First-principles data

r²SCAN run on CaMgPt₂P₂ (Pmc2₁, no. 26) finished: bulk elastic modulus = 110 GPa
r²SCAN+U run on MgCr3Am4O12 (P-1) finished: ħω_p = 1.01 eV, rms Fermi velocity ⟨v_F²⟩^(1/2) = 1.21 ×10⁵ m/s, resistivity–mean free path product (ρλ) = 61.2 ×10⁻¹⁶ Ω m², plasma frequency along the direction where it is lowest = 0.52 eV, largest principal value of ωp = 1.57 eV, ρ × λ (best axis) = 26.5 ×10⁻¹⁶ Ω m²
r²SCAN+rVV10 run on KSrHgBi (F4̄3m, no. 216) finished: computed minimum direct energy gap = 1.04 eV, computed Eg (with SOC) = 0.53 eV
HSE run on NaLiPd₂F₆ (R3, no. 146) finished: computed energy band gap = 3.79 eV
r²SCAN+rVV10 run on AgGa₄S₇ (Pmn2₁, no. 31) finished: energy above the hull (EAH) = 133 meV per atom, cohesive energy per atom = 3.65 eV per atom, ρ = 3.53 g/cc
r²SCAN+rVV10 run on ReC₂O₂I₂ (R3̄, no. 148) finished: spacing between the uppermost valence band and the next one of like spin = 0.01 eV
r²SCAN run on Ca₂Ti₆O₁₁N₂ (Cm, no. 8) finished: enthalpy of formation = -3.05 eV per atom
r²SCAN run on Y₈CoCu₂ (C2/m, no. 12) finished: EFG tensor eigenvalue Vzz for Co = 2.08 ×10²¹ V/m², Co quadrupolar asymmetry parameter ηQ = 0.69, absolute value of the nuclear quadrupole coupling constant of cobalt = 21.1 MHz, max. NQR freq. (Co) = 4.29 MHz, EFG tensor eigenvalue Vzz for Cu = -4.09 ×10²¹ V/m², Cu quadrupolar asymmetry parameter ηQ = 0.54